## SrGaGeH [P3m1], Na substituting for Sr, 1 in 9
PBEsol+D3 results
remark: doubtful: it includes the strain energy of another functional's geometry
substitution energy: 2.16 eV

## Mo2AsP [Pmn21], (100) surface, 8.3 Å film
r2SCAN results
remark: doubtful: it includes the strain energy of another functional's geometry
surface energy per unit area: 1.86 J m⁻²

## arsenopyrite (iron arsenic sulfide), Sn incorporated on the As sublattice (Sn_As), 1 out of 12
r2SCAN results
remark: doubtful
total spin moment m_s of the cell: 1 Bohr magnetons

## SrCaSbI [P4/mmm], (110)-oriented surface, 13.2 Å thick film
PBEsol results
theoretical direct band gap: 0.318 eV